First-principles data

According to HSEsol, monoclinic Pb$_7$PdAl$_{16}$Se$_{16}$S$_{16}$ (space group P2) has a calculated E$_g$ of 1.90 eV.
According to G0W0 with spin-orbit coupling, triclinic Mg$_3$Zn$_8$SnTe$_{12}$ (space group P1) has a calculated E$_g$ of 1.64 eV.
At the r2SCAN level, rhombohedral TiTaAuN (space group R-3m) shows a calculated E$_g$ of 0.00 eV.
According to r2SCAN+U, monoclinic LaMoO$_4$ (space group C2/c) has a calculated E$_g$ of 1.12 eV.